{"compound": "Ca2NiN2 (0 0 1)", "space_group": "I4/mmm", "system": "Ca-terminated, with N beneath", "method": "r2SCAN", "shift of the outer Ca atoms toward the vacuum, relative to the slab midplane [Å]": 0.00}
{"compound": "CoAl3 (0 1 0)", "space_group": "Pnma", "system": "Al-terminated, with CoAl beneath", "method": "r2SCAN", "shift of the outer Al atoms toward the vacuum, relative to the slab midplane [Å]": -0.18}
{"compound": "Ti2C (1 1 0)", "space_group": "Fd-3m", "system": "terminated by a half layer of Ti2C, with Ti2C and Ti2C beneath", "method": "r2SCAN", "shift of the outer Ti atoms toward the vacuum, relative to the slab midplane [Å]": -0.11, "shift of the outer C atoms toward the vacuum, relative to the slab midplane [Å]": -0.08}
{"compound": "CrO (1 1 0)", "space_group": "Cccm", "system": "terminated by a half layer of Cr, with CrO2 beneath", "method": "r2SCAN+U", "shift of the outer Cr atoms toward the vacuum, relative to the slab midplane [Å]": -0.85}
{"compound": "YCo2Si (0 0 1)", "space_group": "Cmcm", "system": "YCo2Si-terminated, with YCo2Si beneath", "method": "r2SCAN", "shift of the outer Y atoms toward the vacuum, relative to the slab midplane [Å]": -0.07, "shift of the outer Si atoms toward the vacuum, relative to the slab midplane [Å]": 0.09}
{"compound": "ε-In2S3 (10-11)", "system": "S-terminated, with In beneath", "method": "r2SCAN", "shift of the outer S atoms toward the vacuum, relative to the slab midplane [Å]": 0.14}
{"compound": "HfRh4Al3 (11-20)", "space_group": "R-3m", "system": "HfRh4Al3-terminated, with HfRh4Al3 beneath", "method": "r2SCAN", "shift of the outer Hf atoms toward the vacuum, relative to the slab midplane [Å]": 0.12}
{"compound": "AgPtF5 (1 1 -1)", "space_group": "C2/c", "system": "Ag-terminated, with F beneath", "method": "r2SCAN", "shift of the outer Ag atoms toward the vacuum, relative to the slab midplane [Å]": -0.22}
{"compound": "Ta4N5 (0 0 1)", "space_group": "I4/m", "system": "Ta4N5-terminated, with Ta4N5 beneath", "method": "r2SCAN", "shift of the outer Ta atoms toward the vacuum, relative to the slab midplane [Å]": -0.13}
{"compound": "BiIrSe (1 1 0)", "space_group": "P2_13", "system": "Bi-terminated, with BiIrSe beneath", "method": "r2SCAN", "shift of the outer Bi atoms toward the vacuum, relative to the slab midplane [Å]": -0.17}
{"compound": "wurtzite ZnS (10-10)", "system": "ZnS-terminated, with ZnS beneath", "method": "r2SCAN", "shift of the outer Zn atoms toward the vacuum, relative to the slab midplane [Å]": -0.52, "shift of the outer S atoms toward the vacuum, relative to the slab midplane [Å]": 0.14}
{"compound": "FeGe2 (1 1 0)", "space_group": "Fm-3m", "system": "FeGe2-terminated, with FeGe2 beneath", "method": "r2SCAN", "shift of the outer Fe atoms toward the vacuum, relative to the slab midplane [Å]": 0.01, "shift of the outer Ge atoms toward the vacuum, relative to the slab midplane [Å]": 0.06}
{"compound": "melilite-type Ca2CoSi2O7 (1 1 0)", "system": "terminated by a half layer of Co, with 2 O beneath", "method": "r2SCAN+U", "shift of the outer Co atoms toward the vacuum, relative to the slab midplane [Å]": -0.55}
{"compound": "KNdGeS4", "space_group": "P21", "system": "(001) surface, ending in K over S", "method": "r2SCAN+rVV10", "shift of the outer K atoms toward the vacuum, relative to the slab midplane [Å]": -0.20}
{"compound": "CaCN2 (1 0 0)", "space_group": "Pnma", "system": "N-terminated, with Ca beneath", "method": "r2SCAN", "shift of the outer N atoms toward the vacuum, relative to the slab midplane [Å]": -0.11}
{"compound": "B2 PdCu (1 1 0)", "system": "PdCu-terminated, with PdCu beneath", "method": "r2SCAN", "shift of the outer Pd atoms toward the vacuum, relative to the slab midplane [Å]": -0.04, "shift of the outer Cu atoms toward the vacuum, relative to the slab midplane [Å]": -0.02}
{"compound": "A-type Y2O3", "space_group": "P-3m1", "system": "(01-11) surface, ending in O over Y", "method": "r2SCAN", "shift of the outer O atoms toward the vacuum, relative to the slab midplane [Å]": 0.00}
{"compound": "α-SrCN2", "space_group": "Pnma", "system": "(100) surface, ending in N over Sr", "method": "r2SCAN", "shift of the outer N atoms toward the vacuum, relative to the slab midplane [Å]": -0.15}
{"compound": "In2TiO5 (1 0 0)", "space_group": "Pnma", "system": "O-terminated, with In, O, O and InTi beneath", "method": "r2SCAN", "shift of the outer O atoms toward the vacuum, relative to the slab midplane [Å]": -0.01}
{"compound": "Bi2InCrO6 (1 0 -1)", "space_group": "P2_1/c", "system": "O-terminated, with O beneath", "method": "r2SCAN+U", "shift of the outer O atoms toward the vacuum, relative to the slab midplane [Å]": -0.29}
{"compound": "Ni3P (0 0 1)", "space_group": "Cmcm", "system": "Ni-terminated, with NiP beneath", "method": "r2SCAN", "shift of the outer Ni atoms toward the vacuum, relative to the slab midplane [Å]": -0.19}
{"compound": "Cr2P5O16 (0 1 0)", "space_group": "P2/c", "system": "terminated by 2 P, with 4 O beneath", "method": "r2SCAN", "shift of the outer P atoms toward the vacuum, relative to the slab midplane [Å]": -1.13}
{"compound": "ZnScRhO4 (0 0 1)", "space_group": "Imma", "system": "terminated by a half layer of Rh2O4, with Zn beneath", "method": "r2SCAN", "shift of the outer Rh atoms toward the vacuum, relative to the slab midplane [Å]": -0.12}
{"compound": "KYO2 (10-11)", "space_group": "R-3m", "system": "terminated by a half layer of K, with O beneath", "method": "r2SCAN", "shift of the outer K atoms toward the vacuum, relative to the slab midplane [Å]": 0.27}